Calculated properties

r2SCAN run on AcCoSi (space group P2_13, #198) (remark: the crystal is unstable) finished: driving force (−ΔE) for reaction with solid copper = 0.25 eV per Cu atom
r2SCAN+rVV10 with HSE06 band edges run on film of cubic NaBr(100) on orthorhombic Ba3P4(010), coincidence cell 3 finished: barrier height for holes going from the film to the substrate = -3.24 eV, barrier height for electrons going from the substrate to the film = 1.03 eV
r2SCAN+rVV10 run on rhombohedral AgScO2(01-12) on top of tetragonal BaTiO3(100) finished: work of interfacial separation = 1.22 J/m^2, shortest film–substrate distance = 1.92 Å, dipole-induced potential shift at the interface = -0.0890 eV
r2SCAN+rVV10 run on cubic Fe(110) on top of zinc-blende BN(110) finished: shortest film–substrate distance = 2.09 Å, dipole-induced potential shift at the interface = -0.387 eV